Simulation summary

According to mBEEF, neutral Mg$_{\mathrm{Mn}}$ in intermetallic Mg$_{2}$MnPd$_{3}$ (P-3m1, #164) (36-atom supercell) (remark: not the ground state) has an average DOS within approximately ±0.4 eV of the Fermi level of 0.395 states/eV per atom, a spin polarization near the Fermi level of -13.65 %, a total spin moment per cell of 23.49 μB and a largest atomic spin magnetic moment of 4.222 μB. According to SG4, intermetallic Au$_{6}$ZnCu (P4/mmm, #123) has an average DOS within approximately ±0.4 eV of the Fermi level of 0.317 states/eV per atom and an energy of mixing ΔE$_{mix}$ (reference states: Au$_{3}$Cu and Au$_{3}$Zn, both in space group Pm-3m) of -1.667 meV/atom. According to HSEsol, a neutral La vacancy in LaPtAlSi2 (I4mm) (45-atom cell) has an average DOS within approximately ±0.4 eV of the Fermi level of 0.267 states/eV per atom. According to optB86b-vdW, Ir$_{\mathrm{Pt}}$ in B20 PtAl (1/16 substitution) has an average DOS within approximately ±0.4 eV of the Fermi level of 0.290 states/eV per atom. According to LDA, Ag$_{\mathrm{Pd}}$ in intermetallic PdNiCuSn (Pmmm, #47) (25% Ag doping) has an average DOS within approximately ±0.4 eV of the Fermi level of 0.466 states/eV per atom. According to PBEsol, Mn substituting for Ti in TiCo (Pm-3m) (1 in 16) has an average DOS within approximately ±0.4 eV of the Fermi level of 1.092 states/eV per atom, a spin polarization near the Fermi level of 10.10 %, a total spin moment per cell of 15.09 μB and a largest atomic spin magnetic moment of 3.216 μB. At the HSE06 level, D022 Pd$_{3}$In shows an average DOS within approximately ±0.4 eV of the Fermi level of 0.290 states/eV per atom. At the PBEsol level, calcium nickel oxide (CaNi$_{4}$O$_{8}$) (R-3m, #166) (remark: doubtful: the moment doesn't fit the electron count, so bands are partly filled on this k-mesh) shows an average DOS within approximately ±0.4 eV of the Fermi level of 0.614 states/eV per atom, a spin polarization near the Fermi level of 32.69 % and a largest atomic spin magnetic moment of 1.236 μB. According to PBEsol+SOC, cubic Laves phase GdNi$_{2}$ has an average DOS within approximately ±0.4 eV of the Fermi level of 0.716 states/eV per atom, a largest atomic spin magnetic moment of 6.755 μB and a highest atom-resolved orbital moment m$_{L}$ in absolute value of 0.042 μB. According to BEEF-vdW, neutral N$_{\mathrm{i}}$ in intermetallic Ca$_{2}$Au$_{3}$InAl$_{4}$ (P-4m2, #115) (30-atom supercell) has an average DOS within approximately ±0.4 eV of the Fermi level of 0.406 states/eV per atom. According to r2SCAN+D3(BJ), neutral Au$_{\mathrm{Ag}}$ in gold silver telluride (Au$_{2}$AgTe$_{4}$) (C2/c, #15) (28-atom supercell) has an average DOS within approximately ±0.4 eV of the Fermi level of 0.364 states/eV per atom. At the r2SCAN+SOC level, Se substituting for S (4-fold site) in Ta9Ni2S6 (P-62m) (8.33% Se) shows an average DOS within approximately ±0.4 eV of the Fermi level of 0.441 states/eV per atom. According to r2SCAN+D3(BJ), Cl$_{\mathrm{S}}$ (site 3 of 4) in tantalum rhenium sulfide (TaReS$_{4}$) (P-1, #2) (1/24 substitution) has an average DOS within approximately ±0.4 eV of the Fermi level of 0.237 states/eV per atom. At the r2SCAN+rVV10 level, intermetallic Ti$_{3}$RhCo$_{4}$Ir$_{4}$ (P2/m, #10) shows an average DOS within approximately ±0.4 eV of the Fermi level of 0.719 states/eV per atom, a spin polarization near the Fermi level of -33.79 %, a largest atomic spin magnetic moment of 1.801 μB and an energy of mixing ΔE$_{mix}$ (reference states: Ti$_{3}$RhCo$_{8}$ and Ti$_{3}$RhIr$_{8}$, both in space group P2/m) of 0.940 meV/atom. At the PBEsol level, Si substituting for As (next to 6 Zr) in HfZrSbAs (P-3m1) (1 in 8) shows an average DOS within approximately ±0.4 eV of the Fermi level of 0.334 states/eV per atom. At the rev-vdW-DF2 level, Pd$_{10}$Sn$_{2}$TeSe$_{3}$ (Amm2, #38) shows an average DOS within approximately ±0.4 eV of the Fermi level of 0.445 states/eV per atom and an energy of mixing ΔE$_{mix}$ (reference states: Pd$_{5}$SnTe$_{2}$ and Pd$_{5}$SnSe$_{2}$, both in space group I4/mmm) of -0.677 meV/atom.